Simulation summary

With vdW-DF3-opt2, we obtain for a neutral H interstitial in In3AlP3Sb in Cm (32-atom cell, from the pure elements) (remark: doubtful: it includes the strain energy of another functional's geometry) a formation energy E_f of 1.23 eV.

With HSE06, we obtain for NaAgV2O4F4 in P2/c a theoretical width of the largest electronic gap close to EF of 3.111 eV and a theoretical E_LUMO − E_HOMO of 3.111 eV.

With PBEsol, we obtain for a V_{Ba}[0] center in Ba₂UCu₂S₅ in C2/m (30-site supercell) a total magnetic moment per cell of 4 μB and a largest on-site spin moment of 1.306 μB.

With HSE06, we obtain for a V_{Al}[0] center in Mg₆ZnAl in P-6m2 (48-site supercell) (remark: doubtful) a D(E) averaged from about 0.4 eV below to about 0.4 eV above EF of 0.299 states/eV per atom.

With HSE06, we obtain for a V_{N}[0] center in Ca₂NI in P6₃/mmc (32-site supercell) (remark: doubtful: the run may have ended in a false, metastable or unconverged electronic or spin state) a theoretical width of the largest electronic gap close to EF of 1.783 eV, a theoretical E_LUMO − E_HOMO of 0.000 eV, a total magnetic moment per cell of 0.500 μB and a largest on-site spin moment of 0.019 μB.

With r²SCAN, we obtain for LaTl₅S₄ in C2/m a reciprocal of the direction-averaged inverse hole effective mass of 0.481 m_0.

Calculations on the Pd₆Ge₂S(10-10) surface in P-62m (d_slab = 17.9 Å) with HSE06 yield a theoretical Eg of 0.00 eV.

Calculations on a Re_{Ti} center in CaTi₂O₄ in Cmcm (1 out of 12) with r2SCAN+D3(BJ)+SOC yield a D(E) averaged from about 0.4 eV below to about 0.4 eV above EF of 0.384 states/eV per atom.

Calculations on ordered Ta₀.₂₅Nb₀.₇₅Se₂ in R3m with r2SCAN+D3(BJ) yield a volume of 22.1 Å³ per atom.

Calculations on Hg₂Zn₂SeTe₃ in P1 with HSE06 yield a theoretical Eg of 0.73 eV.

With PBEsol, we obtain for La₄Ge₂As in I-42d a D(E) averaged from about 0.4 eV below to about 0.4 eV above EF of 0.704 states/eV per atom.

Calculations on the (100) surface of HfTiZnGa in I-4m2 (8.2 Å film) with LDA yield a work function φ of 4.20 eV.

With HSE06, we obtain for the CdSnCl₆(10-10) surface in R-3 (d_slab = 9.0 Å) a theoretical smallest valence-to-conduction band gap at the same k-point of 2.801 eV.

With LDA, we obtain for a Cu_{Os} center in NpOs₂Si₂ in I4/mmm (1 out of 10) (remark: doubtful: it includes the strain energy of another functional's geometry) an energy of substitution of 0.55 eV.

With r2SCAN+D3(BJ), we obtain for a P_{Te} center (site 1 of 3) in ordered MoSe₁.₂₅Te₀.₇₅ in P1 (1 out of 6) a unit-cell edge length a of 3.376 Å, a b-axis length of 5.852 Å, a cell length c of 13.59 Å, an avg. dopant–NN distance (3 neighbors) of 2.407 Å and a ΔV_atom/V_atom of -2.655 %.

With PBEsol, we obtain for the NaO₂Cl(100) surface in C2/c (d_slab = 5.8 Å) a VBM depth below vacuum of 5.25 eV.